Simulation summary

* O diffusion along the Σ5 (001) twist grain boundary in fcc Rh: DFT (PBEsol) (remark: the same calculation in r2SCAN missed its lab check) relative energy of substitutional O, referenced to the most stable O state there 0.35 eV, interstitial oxygen energy relative to the most stable oxygen state there 0.00 eV
* volume diffusion of oxygen in molybdenum: DFT (PBEsol) (remark: the same calculation in r2SCAN missed its lab check) relative energy of substitutional O, referenced to the most stable O state there 0.21 eV, interstitial oxygen energy relative to the most stable oxygen state there 0.00 eV
* O diffusion along the Σ13 (31-40)[0001] symmetric tilt grain boundary in hcp Ru: RPBE (remark: the same calculation in r2SCAN missed its lab check) relative energy of substitutional O, referenced to the most stable O state there 0.55 eV, interstitial oxygen energy relative to the most stable oxygen state there 0.00 eV
* O diffusion in fcc Al along the Σ3 (112) symmetric tilt grain boundary with tilt axis [11̄0]: DFT (r2SCAN) (remark: this method missed its lab check) relative energy of substitutional O, referenced to the most stable O state there 0.50 eV, interstitial oxygen energy relative to the most stable oxygen state there 0.00 eV
* O diffusion along the coincidence interface of Rh(111) with O-terminated α-quartz SiO2(0001), commensurate 13:4 interface supercell, rotated 13.9°, SiO₂ strained -1.5%/-1.5%: RPBE (remark: the same calculation in r2SCAN missed its lab check; an idealized interface) relative energy of substitutional O, referenced to the most stable O state there 0.00 eV, interstitial oxygen energy relative to the most stable oxygen state there 0.05 eV
* O diffusion along the coincidence interface of Cu(111) with Ta-terminated WC-type TaN(0001), commensurate 4:3 interface supercell, rotated 30°, TaN strained -0.6%/-0.6%: DFT (r2SCAN) (remark: this method missed its lab check; an idealized interface) relative energy of substitutional O, referenced to the most stable O state there 0.00 eV, interstitial oxygen energy relative to the most stable oxygen state there 0.11 eV
* grain boundary diffusion of O along the Σ5 (310)[001] symmetric tilt grain boundary in fcc Cu: RPBE (remark: the same calculation in r2SCAN missed its lab check) relative energy of substitutional O, referenced to the most stable O state there 0.12 eV, interstitial oxygen energy relative to the most stable oxygen state there 0.00 eV
* O diffusion along the coincidence interface of Cu(111) with bcc Ta(110), surface cell ratio 14:10, misorientation 10.2°, Ta strain ε1 = 3.1%, ε2 = -2.7%: DFT (PBEsol) (remark: the same calculation in r2SCAN missed its lab check; an idealized interface) relative energy of substitutional O, referenced to the most stable O state there 1.01 eV, interstitial oxygen energy relative to the most stable oxygen state there 0.00 eV